Computed values

| Formula | Symmetry | Case | Functional | Energy relative to the unstrained cell [meV/atom] | Mean in-plane stress, positive in tension [GPa] |
|---|---|---|---|---|---|
| ordered Sn0.5Si0.5O2 | C2/m | (100)-plane biaxial strain: +1% | PBEsol | 0.735 | 0.593 |